Computed values

Calculations on heavily silicon-doped InAlP<sub>2</sub> (P-4m2) with 12.5% aluminum-site substitution (1.4×10²¹ cm⁻³) (ordered alloy, periodically repeated neutral dopants, lattice constants fixed at the undoped r2SCAN values) with r²SCAN (remark: the same calculation in HSE06 missed its lab check) yield a Δm*<sub>opt</sub>/m*<sub>opt</sub> due to SOC (rigid-band undoped host, same electron count) of 1 %.

Calculations on GaP (space group F-43m) doped with Si to 1.5×10²¹ cm⁻³ (6.25% substitution of P) (neutral dopants in a periodic supercell, undoped r2SCAN lattice parameters) with r²SCAN (remark: the same calculation in HSE06 missed its lab check) yield a spin-orbit correction to the optical mass of the rigid-band host at equal hole concentration of 3 %.

Calculations on heavily magnesium-doped GaAlAs<sub>2</sub> (P-4m2) with 12.5% gallium-site substitution (1.4×10²¹ cm⁻³) (ordered alloy, periodically repeated neutral dopants, lattice constants fixed at the undoped r2SCAN values) with r²SCAN (remark: the same calculation in HSE06 missed its lab check) yield a spin-orbit correction to the optical mass of the rigid-band host at equal hole concentration of 19 %.